r²SCAN+rVV10 predicts that CsH (space group No. 221) has an elastic constant (C11) of 47.6 GPa, an elastic constant (C12) of -0.2 GPa and an elastic constant (C44) of 7.6 GPa.